Simulation summary

rhombohedral Bi2Se3 (space group R-3m), -1.2% uniaxial strain along [11-20] / optB88-vdW / energy difference ΔE with respect to the unstrained lattice: 0.815 meV per atom / σ<sub>uniaxial</sub> (tensile > 0): -0.715 GPa